Simulation summary

## ZrCa4N4 (P-1)
an optimally tuned hybrid (PBE-based) results
tuned short-range Hartree–Fock exchange fraction: 13.8 %
spread Ω of the Wannier function used in the optimal tuning: 2.12 Å²

## PdMnTeO6 (P-31c)
PBEsol+DMFT at 600 K with no U on the anions results
DMFT absorption onset (α = 5 μm⁻¹) in the insulating state: 1.6 eV
α(633 nm) from DMFT: 17.8 per μm
reflectance at a wavelength of 633 nm from dynamical mean-field theory: 31 %
paramagnetic band gap in the DMFT optical calculation: 1.6 eV
DMFT solar absorptance of a 200 nm film: 53.1 %

## double perovskite ReSr2LiO6 (I4/m)
r²SCAN+rVV10 results
mean atomic volume: 12.0 Å3/atom

## V2CaO5 (Pmmn)
hybrid DFT (HSE06) results
remark: without scattering by spins
a-axis lattice thermal conductivity at 300 K (BTE, HSE06): 7.00 W/(m K)
b-axis lattice thermal conductivity at 300 K (HSE06, phonon BTE): 5.86 W/(m K)
lattice part of the thermal conductivity parallel to c at 300 K (Boltzmann transport theory, HSE06 hybrid DFT): 3.61 W/(m K)
average isotopically pure lattice thermal conductivity at 300 K (BTE, HSE06): 5.52 W/(m K)
largest principal value of the lattice thermal conductivity tensor at 300 K (HSE06, phonon BTE): 7.00 W/(m K)

## Bi3TeSe2 (P-3m1)
r²SCAN+rVV10 results
phonon mean free path at 50% cumulative lattice thermal conductivity at 300 K (BTE, r2SCAN): 18.9 nm
τ_4ph⁻¹/τ_tot⁻¹ for heat-carrying modes (r2SCAN-BTE, T = 300 K): 9.2 %

## Cs2NaSbBr6 (Fm-3m), (211) surface
r²SCAN+rVV10 results
surface formation energy: 0.28 J m⁻²

## Ru6Zr5Mg (P-3m1), (11-20) slab
DFT (r2SCAN) results
electron work function: 4.18 eV

## Au5Sc4Ca (P4/mmm), (105) slab
DFT (r2SCAN) results
surface formation energy: 1.13 J m⁻²

## Ag2MgSiSeS3 (Cm), temperature: 600, phases: crystal
DFT (r2SCAN) results
mean atomic volume of the crystalline phase from first-principles MD at 600 K: 22.86 Å3/atom

## MnFe2Co3 (P-3m1), (10-10) surface
DFT (r2SCAN) results
surface formation energy: 2.82 J m⁻²

## SnPtTh (F-43m)
DFT (r2SCAN) results
r2SCAN-BTE phonon thermal conductivity at 300 K, maximised over all directions: 4.09 W/(m K)

## GaRhTa (P-62m)
the Boltzmann equation for a metal (r²SCAN, scaled by Ziman's formula, with PBEsol's spin-orbit correction) results
phonon-limited resistivity at 77 K from the Ziman formula (r2SCAN, including any spin-orbit correction): 14.63 uOhm cm

## SnZnF4 (Cmc21)
r²SCANh results
calculated smallest valence-to-conduction band separation at the same k-point: 5.48 eV
calculated density: 5.05 g/cm3
ΔE vs. competing phases: 23 meV/atom

## Ta3Ca2Na2O10 (I4/mmm)
DFT (r2SCAN) results
formation energy: -2.97 eV per atom

## CrCaSi4O10 (P4/ncc)
r²SCAN+U results
formation energy: -3.04 eV per atom

## rock-salt HfN (Fm-3m)
DFT (r2SCAN) results
shear modulus of elasticity: 164 GPa
E: 413 GPa
observed: shear modulus = 202 GPa (cubic), Young's modulus = 498 GPa (rock salt, orientation average from single-crystal elastic constants)